Computed values

When K₃As in P6₃cm is calculated with r²SCAN+rVV10, the density is 2.20 g/cm³ and the cohesive energy is 1.93 eV/atom. Experiment gives K3As (P63/mmc) a density of 2.14 g/cm³.